{"formula": "KAuSb", "sg": "P63/mmc", "xc": "r2SCAN meta-GGA", "volume [Å³/atom]": 32.0}
{"formula": "La2InSe4Cl", "sg": "Pbam", "case": "gap: HSE06, wavelength: 589, thickness: 500", "xc": "r2SCAN+rVV10 with independent particles and HSE06's gap, at long wavelengths", "zero-frequency IPA refractive index n(0)": 2.87, "IPA birefringence Δn(0) in the static limit": 0.020}
{"formula": "tetragonal Eu3W2N7", "sg": "I4/mmm", "xc": "DFT (PBE)", "modulus of elasticity in shear [GPa]": 82, "elastic modulus [GPa]": 214}
{"formula": "LaCrOTe2", "sg": "Pnma", "xc": "a study of an altermagnet's splitting in HSE06 (with r2SCAN's k-mesh correction)", "remark": "from a coarse k-mesh", "average altermagnetic splitting ⟨ΔE⟩ from HSE06 [eV]": 0.049}
{"formula": "hexagonal ZrIrGa", "sg": "P-62m", "xc": "DFT (PBE)", "calculated bandgap energy [eV]": 0.00}
{"formula": "orthorhombic Be24B4C11", "sg": "Imm2", "xc": "r2SCAN+rVV10", "volume [Å³/atom]": 6.7}
{"formula": "hexagonal Sr2Ir3Zn", "sg": "P6_3/mmc", "xc": "r2SCAN meta-GGA", "remark": "the magnetic order is undecided", "maximum on-site magnetic moment [μB]": 0.37, "saturation magnetization [T]": 0.11, "modulus of the electron spin polarization P(E_F) [%]": 53, "energy of the lowest non-ferromagnetic order relative to the ferromagnetic state [meV per magnetic atom]": 0.8}
{"formula": "Li2IBr", "sg": "R-3m", "xc": "r2SCAN meta-GGA", "D_calc [g/cm3]": 3.82, "energy above the convex hull of competing phases [meV atom⁻¹]": 35, "cohesive energy E_c [eV/atom]": 2.97}
{"formula": "orthorhombic MnS3", "sg": "Pnma", "xc": "DFT (PBE)", "E_form [eV/atom]": -0.21}
{"formula": "trigonal SrAlSn", "sg": "P3m1", "xc": "r2SCAN meta-GGA", "volume [Å³/atom]": 29.2}
{"formula": "tetragonal Na2HgSiS4", "sg": "I-4", "xc": "DD-RSH-CAM with spin-orbit coupling", "calculated E_g^dir − E_g (DD-RSH-CAM) [eV]": 0.32}
{"formula": "orthorhombic InPaF6", "sg": "Cmme", "xc": "HSE06, on r2SCAN's cells", "pressure coefficient of the HSE06 band gap [meV per GPa]": -210.4, "HSE06 band gap volume deformation potential [eV]": 4.63}